Simulation summary

Q: What does r²SCAN give for ordered CuIn0.5Ga0.5Pb2 (Ima2, no. 46)?
A: The shear modulus is 13 GPa and the E is 35 GPa.

Q: What does HSE give for Mg3Al6Mo4Se6S14 (P3)?
A: The calculated min. direct gap is 1.12 eV and the calculated band gap including spin-orbit coupling is 0.43 eV.

Q: What does r2SCAN+U give for the (100) surface plane of Mg4CdV3F16 (Imm2, no. 44)?
A: The valence band maximum below the vacuum level is 4.53 eV.

Q: What does r²SCAN give for the (101) surface plane of Zr5O2N5 (C2/m, no. 12)?
A: The surface energy is 1.36 J/m².

Q: What does r²SCAN give for lithium metaborate (P21/c, no. 14)?
A: The shear modulus is 36 GPa and the E is 91 GPa.

Task: estimate the r2SCAN+rVV10 result for RhB (P63/mmc).
Answer: net magnetic moment μ 0.00 μB per atom

Q: What does r²SCAN give for Zr4GaSb (P-6m2, no. 187)?
A: The net magnetic moment μ is 0.00 μB per atom.

Task: estimate the r2SCAN+U result for KNi2TiO3(AsO4) (R-3, no. 148).
Answer: cell volume per atom 12.8 Å³/atom

Q: What does RPBE give for Ru2PtSn6 (P-3m1, no. 164) (remark: −1.46 eV on another face)?
A: The E_ads of CO (RPBE) is -1.69 eV.

Task: estimate the HSE result for PbTcO3 (R-3c).
Answer: calculated band-gap energy 2.57 eV

Task: estimate the r²SCAN result for the (10-10) surface plane of Sc7Ta8N16 (P-3m1, no. 164).
Answer: surface energy 2.16 J/m²

Q: What does r²SCAN give for Ti3Si2N6 (R-3m, no. 166) (NM calculation)?
A: The crystallographic density Dx is 4.24 g/cc, the atomisation energy per atom is 6.27 eV atom⁻¹ and the total DOS at the Fermi energy is 0.231 per eV per atom.